[HSE06-D3//r²SCAN+rVV10] HfI4 adsorbate on the (101) surface of α-cristobalite SiO2 with a single silanol coverage of 4.9 per nm², molecularly adsorbed at 0.61 per nm² (remark: the same calculation in r2SCAN+rVV10 missed its lab check): energy of adsorption, negative when adsorption is favorable = -1.32 eV